DFT results

AgAuCuSn (11-20) surface in P3m1, no. 156, 8.4 Å film by rev-vdW-DF2 -> E_vac − E_F 4.69 eV
GaIn7S2Se6 in P3m1, no. 156, substitutional Cd on the In site (CdIn) (site 2 of 7), 1 in 21 by r2SCAN+D3(BJ) (remark: doubtful: the moment doesn't fit the electron count, so bands are partly filled on this k-mesh) -> calculated max. energy gap near E_F 0.672 eV, calculated HOMO-LUMO gap 0.000 eV
trisilver tetroxide (Ag3O4), (010)-cut slab, about 9 Å thick, with C for the outermost O by DFT (PBEsol) -> average nearest-neighbor distance ⟨d_NN⟩ 1.780 Å, thickness excluding van der Waals radii 10.77 Å, nearest-neighbour separation between a substitutional atom and the host film 1.149 Å
AlPd2 (001) surface in Pnma, no. 62, 3.9 Å film by DFT-LDA (remark: doubtful: it includes the strain energy of another functional's geometry) -> E_surf 2.09 J/m²
Te3Tl5 in I4/mcm, no. 140 by LAK -> DOS within ~0.4 eV of E_F 0.390 states/eV per atom
C4N4NbTa6W in Fmm2, no. 42 by HSE06 hybrid DFT -> DOS within ~0.4 eV of E_F 0.348 states/eV per atom
Li2CaAg2P2 in R-3m by DFT-LDA (remark: doubtful: it includes the strain energy of another functional's geometry) -> heat of formation -0.66 eV/atom
Mo8Co3Ir5 in Fmm2 by DFT (PBEsol) -> average volume per atom 13.8 Å³ per atom